Q: What does GGA-PBEsol give for V<sub>3</sub>PdCu (space group I4mm, #107) ((001) biaxial strain, ε = +1.5%)?
A: The density of states within about 0.2 eV of the Fermi energy is 0.873 states/eV per atom, the strain-induced change in total energy is 4.118 meV/atom and the mean in-plane stress σ<sub>∥</sub> (positive = tensile) is 3.535 GPa.

Task: estimate the SCAN result for RuO2 (space group P42/mnm).
Answer: density of states within about 0.2 eV of the Fermi energy 0.494 states/eV per atom

Task: estimate the r²SCAN result for Hf<sub>4</sub>VC<sub>2</sub>N<sub>3</sub> (space group I4mm, #107).
Answer: density of states within about 0.2 eV of the Fermi energy 0.415 states/eV per atom

Q: What does OFR2 give for TaCu<sub>2</sub> (space group Fd-3m, #227) ((110) biaxial strain, ε = +0.8%)?
A: The density of states within about 0.2 eV of the Fermi energy is 1.810 states/eV per atom.

Task: estimate the GGA-PBEsol result for U2W (space group I4/mmm).
Answer: density of states within about 0.2 eV of the Fermi energy 2.238 states/eV per atom, mean Fermi velocity ⟨v<sub>F</sub>⟩ 2.281 10⁵ m/s, stiffness matrix element C11 263.7 GPa, stiffness matrix element C12 193.2 GPa, stiffness matrix element C13 152.7 GPa and stiffness matrix element C33 322.5 GPa

Q: What does r²SCAN give for Li<sub>7</sub>Cu (space group Cmmm, #65) (remark: doubtful)?
A: The density of states within about 0.2 eV of the Fermi energy is 0.348 states/eV per atom.

Q: What does LDA give for Bi2RuScO6 (space group P4/mmm) (on the lattice of Bi2RuFeO6)?
A: The density of states within about 0.2 eV of the Fermi energy is 0.484 states/eV per atom.

Task: estimate the HSE result for CsHfCl3 (space group P63/mmc) (remark: doubtful).
Answer: density of states within about 0.2 eV of the Fermi energy 0.264 states/eV per atom

Q: What does GW (G0W0@PBEsol) give for ScV<sub>2</sub> (space group P6/mmm, #191)?
A: The density of states within about 0.2 eV of the Fermi energy is 0.953 states/eV per atom and the mean Fermi velocity ⟨v<sub>F</sub>⟩ is 2.573 10⁵ m/s.

Q: What does LDA give for Nb2Cu (space group I4/mcm) (on the lattice of Nb2Pt)?
A: The density of states within about 0.2 eV of the Fermi energy is 1.205 states/eV per atom.

Task: estimate the LAK result for TaTiRh<sub>2</sub> (space group P4/mmm, #123).
Answer: density of states within about 0.2 eV of the Fermi energy 0.994 states/eV per atom and mean Fermi velocity ⟨v<sub>F</sub>⟩ 4.292 10⁵ m/s

Q: What does LDA give for GeSi7 (space group R-3m) (+0.8% biaxial strain in the (0001) plane)?
A: The density of states within about 0.2 eV of the Fermi energy is 0.448 states/eV per atom, the strain-induced change in total energy is 1.441 meV/atom and the mean in-plane stress σ<sub>∥</sub> (positive = tensile) is 1.320 GPa.

Task: estimate the r²SCAN+SOC result for Ca<sub>2</sub>PdAu<sub>3</sub>In<sub>2</sub> (space group P3m1, #156) (at 2 GPa).
Answer: density of states within about 0.2 eV of the Fermi energy 0.453 states/eV per atom

Task: estimate the GGA-PBEsol result for W3Mo4 (space group Fmm2) (-1.6% uniaxial strain along [001]).
Answer: density of states within about 0.2 eV of the Fermi energy 0.570 states/eV per atom, strain-induced change in total energy 4.340 meV/atom and σ (uniaxial, tension positive) -5.505 GPa

Task: estimate the r²SCAN+SOC result for Pd<sub>2</sub>CuIn (space group P4/mmm, #123) ((110) biaxial strain, ε = +1%).
Answer: density of states within about 0.2 eV of the Fermi energy 0.215 states/eV per atom

Task: estimate the HSE result for SnSb<sub>3</sub> (space group R-3m, #166) (uniaxial strain ∥ [11-20]: +2%).
Answer: density of states within about 0.2 eV of the Fermi energy 0.260 states/eV per atom

Q: What does rev-vdW-DF2 give for AuAg<sub>2</sub>S<sub>2</sub> (space group I4/mmm, #139)?
A: The density of states within about 0.2 eV of the Fermi energy is 0.211 states/eV per atom.

Task: estimate the GGA-PBEsol result for Sn4C2TeSe (space group P-6m2) (at 9 GPa) (remark: doubtful).
Answer: density of states within about 0.2 eV of the Fermi energy 0.406 states/eV per atom

Q: What does r²SCAN-L give for α-molybdenum diboride ((11-20) biaxial strain, ε = +3%)?
A: The density of states within about 0.2 eV of the Fermi energy is 0.573 states/eV per atom, the mean Fermi velocity ⟨v<sub>F</sub>⟩ is 5.687 10⁵ m/s, the strain-induced change in total energy is 28.32 meV/atom and the mean in-plane stress σ<sub>∥</sub> (positive = tensile) is 16.72 GPa.

Q: What does LDA give for Sc<sub>3</sub>Ir<sub>2</sub>Mg<sub>3</sub> (space group P-62m, #189)?
A: The density of states within about 0.2 eV of the Fermi energy is 0.684 states/eV per atom.

Task: estimate the AM05 result for Ta<sub>5</sub>WCo<sub>4</sub> (space group P4/mmm, #123) (remark: doubtful).
Answer: density of states within about 0.2 eV of the Fermi energy 1.097 states/eV per atom

Task: estimate the GGA-PBEsol result for fluorite-type platinum dialuminide (space group Fm-3m, #225) (uniaxial strain ∥ [111]: -1%).
Answer: density of states within about 0.2 eV of the Fermi energy 0.391 states/eV per atom, mean Fermi velocity ⟨v<sub>F</sub>⟩ 9.977 10⁵ m/s, strain-induced change in total energy 0.802 meV/atom and σ (uniaxial, tension positive) -1.390 GPa

Q: What does r²SCAN+D3(BJ) give for ZrPt2Se3Te3 (space group P3m1)?
A: The density of states within about 0.2 eV of the Fermi energy is 0.210 states/eV per atom, the VRH shear modulus G is 28.83 GPa, the E<sub>VRH</sub> is 70.73 GPa, the stiffness matrix element C11 is 135.0 GPa, the stiffness matrix element C12 is 37.93 GPa and the stiffness matrix element C13 is 23.99 GPa.

Task: estimate the LDA result for TiPd<sub>2</sub> (space group I4/mmm, #139) (uniaxial strain ∥ [100]: +1.5%).
Answer: density of states within about 0.2 eV of the Fermi energy 0.665 states/eV per atom and mean Fermi velocity ⟨v<sub>F</sub>⟩ 3.349 10⁵ m/s

Q: What does WC give for ThPb (space group Pm-3m)?
A: The density of states within about 0.2 eV of the Fermi energy is 1.757 states/eV per atom.

Q: What does r²SCAN give for LiMnBi (space group P4/nmm, #129) (cell parameters taken from LiMnSb)?
A: The density of states within about 0.2 eV of the Fermi energy is 0.359 states/eV per atom, the spin polarization near E<sub>F</sub> is -62.89 % and the maximum site-projected spin moment is 4.569 Bohr magnetons.

Q: What does MS2 give for HfTi2C (space group Cmmm)?
A: The density of states within about 0.2 eV of the Fermi energy is 0.747 states/eV per atom and the mean Fermi velocity ⟨v<sub>F</sub>⟩ is 2.991 10⁵ m/s.

Q: What does MS2 give for Ag<sub>2</sub>CuSiTe<sub>4</sub> (space group I-42m, #121)?
A: The density of states within about 0.2 eV of the Fermi energy is 0.497 states/eV per atom.

Task: estimate the r²SCAN result for Cu<sub>2</sub>Si<sub>2</sub>PBi<sub>3</sub> (space group C2, #5).
Answer: density of states within about 0.2 eV of the Fermi energy 0.153 states/eV per atom

Task: estimate the r²SCAN-L result for cobalt monoboride (space group Pnma, #62) (+4.5% shear, axes [100] and [010]) (remark: doubtful: the average over energy may be far from the value at the Fermi level itself, and can even change the other way).
Answer: density of states within about 0.2 eV of the Fermi energy 0.209 states/eV per atom

Q: What does GGA-PBEsol give for TaCo<sub>2</sub>Cu (space group Fm-3m, #225)?
A: The density of states within about 0.2 eV of the Fermi energy is 0.351 states/eV per atom, the mean Fermi velocity ⟨v<sub>F</sub>⟩ is 3.617 10⁵ m/s, the VRH shear modulus G is 66.24 GPa, the E<sub>VRH</sub> is 182.2 GPa and the VRH Poisson's ratio is 0.375.

Q: What does LDA give for NiAs-type IrSn ((11-20) biaxial strain, ε = +0.75%)?
A: The density of states within about 0.2 eV of the Fermi energy is 0.392 states/eV per atom, the mean Fermi velocity ⟨v<sub>F</sub>⟩ is 7.774 10⁵ m/s, the strain-induced change in total energy is 1.242 meV/atom and the mean in-plane stress σ<sub>∥</sub> (positive = tensile) is 1.260 GPa.